Simulation summary

Formula, Symmetry, Method, Result
CoO6PtTa, P4_2nm, r2SCAN+U, shortest Co–O bond length 1.90 Å; shortest Ta–O bond length 1.95 Å; shortest Pt–O bond length 1.99 Å
ScCuAl5, P4/mmm, r2SCAN, mean atomic volume 16.6 Å^3/atom